compound	case	functional	remark	r‡(F-F), bond cleaved in the reaction [Å]	lower limit of the imaginary vibrational frequency at the transition state [cm-1]
F-terminated Si(100)-(2×1), one F per dimer atom	etch step F2(g) → F (on a further Si) + F (on its neighbour Si and a further Si), with the surface's Si-Si parted (the first reaction of F2 near the Ge-Si back bond of (*Si)2GeF2; once the site has reacted with 1 F2; Ge in place of the reacting Si atom), 1.18 nm² supercell	r2SCAN+rVV10	the saddle may be that of another motion	1.40	59